Simulation summary

We ran revPBE on trigonal ordered Mg0.5Zn0.5Te in P3m1 ((11-20) in-plane biaxial strain of +1.5%) and found that its calculated smallest direct gap is 1.383 eV.

We ran MACE-MPA-0+D3(BJ) (machine-learned potential) on tetragonal ordered In0.5Al0.5P in P-4m2 and found that its volume is 22.9 Å³/atom.